Calculated properties

DFT-r2SCAN run on a-In-Ga-O (cation ratio In:Ga = 1:1), O atom (bonded to 3 In; to 4 In without the defect; 3.96 Å from the defect) at an O vacancy (charge +2; the missing O was bonded to 2 In and 1 Ga; nearest metals In at 2.1 Å, Ga at 2.5 Å, In at 2.6 Å, In at 3.2 Å and In at 3.3 Å) (remark: not checked against measurements; a learned potential made the glass; includes a lasting rearrangement of the glass; without the cell's charged background, about 0.2 eV higher per unit of positive charge; with the core hole its sign may differ) finished: O 1s BE shift (initial state only) vs. mean O BE of the defect-free film = -0.49 eV, initial-state O 1s core-level shift (CLS) from the same atom's binding energy in the pristine structure = -0.51 eV
r²SCAN+rVV10 run on Ti(NMe2)4 adsorbed on Si(111), with one CH3 on each top Si atom, coverage 0.87 per nm², intact (remark: not checked against measurements) finished: adsorption energy E_ads (negative = exothermic) = -0.54 eV
r²SCAN + T-matrix and Boltzmann transport run on cubic diamond (C), In at a substitutional site, charge +1, 2 unpaired electrons, no free-carrier scattering, 1e20 defects/cm³ (remark: this method missed its lab check on dopants that give free carriers; leaves out scattering by the defect's spin or reorientation; rough, as its spin state depends on the k-points) finished: 200 K lattice thermal conductivity = 503 W/(m·K), 400 K lattice thermal conductivity = 340 W/(m·K), 600 K lattice thermal conductivity = 323 W/(m·K)
r²SCAN-D4/SMD//B3LYP-D4 with no outer waters run on the aqueous equilibrium [Au(S2O3)(H2O)]⁻ + S2O3²⁻ ⇌ [Au(S2O3)2]³⁻ + H2O, ligand, in any protonation state: thiosulfate (remark: the same calculation in ωB97M-V/SMD missed its lab check; the method's mean absolute error on like measurements is 8.8 log units) finished: log₁₀ K_bind (25 °C) = 19.1
optB88-vdW//rev-vdW-DF2 run on RuO(OH) adsorbate on Ru(10-15) (remark: the same calculation in rev-vdW-DF2 missed its lab check) finished: formation energy with Ru(s), H2O(g) and H2(g) as reference states = -1.00 eV
HSE06 ΔSCF on r²SCAN geometries run on rutile GeO2 (P4_2/mnm), germanium–oxygen divacancy (V_Ge–V_O), charge -2, atom: O with 2 Ge at 1.74 to 1.76 Å, 2.0 Å from the defect (remark: such values missed their lab check) finished: O 1s core-level shift relative to the perfect crystal = -2.47 eV
HSE06 ΔSCF on r²SCAN+rVV10 geometries run on bare a-Al2O3, C atom (in CH3; bonded to 3 H, and to Al of the surface) of reacted AlMe3 (split into C2H6Al (on Al and O) and CH3 (on Al)), coverage 0.90 per nm² (remark: not checked against measurements; one small patch, and a learned potential made the glass; other products may be lower) finished: C 1s BE shift from the vapor-phase AlMe3 value for C with bonds to 3 H and Al = -0.65 eV
HSE06 on r²SCAN+rVV10 geometries run on 2H-WS2 (P63/mmc) with a substitutional P_S density of 5.7×10²⁰ cm⁻³ (1.56% of the S sublattice), bulk layered crystal, periodic array of neutral dopants, at the undoped r2SCAN+rVV10 lattice, no spin-orbit coupling (remark: not checked against measurements) finished: dopant-induced VB edge shift (host-core reference) = 0.129 eV, unfolded weight at the valence band edge E_v = 96 %, VBM weight on P = 2.5 %, dopant-induced CB edge shift (host-core reference) = 0.023 eV, conduction-band-edge spectral weight after doping = 99 %, P share of the CB edge = 0.2 %
TASK on r²SCAN geometries run on hexagonal ZnO (P63mc) in which Ga substitutes for 1.39% of the Zn (dopant concentration 5.9×10²⁰ cm⁻³), periodic array of neutral dopants, at the undoped r2SCAN lattice, no spin-orbit coupling (remark: not checked against measurements) finished: dopant-induced VB edge shift (host-core reference) = -0.022 eV, unfolded weight at the valence band edge E_v = 97 %, VBM weight on Ga = 0.0 %, dopant-induced CB edge shift (host-core reference) = -0.069 eV, conduction-band-edge spectral weight after doping = 99 %, Ga share of the CB edge = 1.5 %
r²SCAN with HSE06 band edges run on cubic Y2O3, Ta-on-Y substitution, on the 24d site with 6 O neighbours at a mean 2.28 Å (remark: a further charge may be stable) finished: highest stable defect charge state = 2 e
rev-vdW-DF2//PBE0-D3(BJ) run on gas-phase reaction CF4 → CF3 + F finished: heat of reaction, ΔH, at 298 K = 546.4 kJ mol⁻¹
transition-state theory on r²SCAN+rVV10 run on a-SiO2 slab with 4.1 surface OH per nm², reaction O-[C6H15Si]* + HfCl4 → O-HfCl3* + [C6H15Si]Cl at a full inhibitor layer of butyl(dimethylamino)dimethylsilane (bound by SiMe2(nBu)(NMe2) + H* → SiC6H15* + C2H7N; 2.1 per nm²), less one molecule per cell,, 1.45 nm² cell, gas at 10 Pa (remark: not checked against measurements; one patch of a glass that a learned potential made; the slab has a lower form; with estimated vibrations) finished: log10 of the net turnover frequency in s⁻¹ at 150 °C, neglecting competing reactions = -8.2, log10 of the net turnover frequency in s⁻¹ at 250 °C, neglecting competing reactions = -6.8, log10 of the net turnover frequency in s⁻¹ at 350 °C, neglecting competing reactions = -5.8